With PW91, we obtain for CdHfO3 (C2/m) (remark: doubtful: it includes the strain energy of another functional's geometry) an enthalpy of formation of -2.54 eV atom⁻¹.

With WC, we obtain for ordered In0.2Ga0.4Al0.4P (Cm) (remark: doubtful: it includes the strain energy of another functional's geometry) an enthalpy of formation of -0.43 eV atom⁻¹.

Calculations on a 2D form of BiAsSeTe2 (R3m) (number of layers: 1) with r²SCAN (remark: doubtful: it includes the strain energy of another functional's geometry) yield an enthalpy of formation of -0.14 eV atom⁻¹.

Calculations on ordered In0.5AlGa0.5O3 (R3) with GGA-PBEsol yield an enthalpy of formation of -2.44 eV atom⁻¹.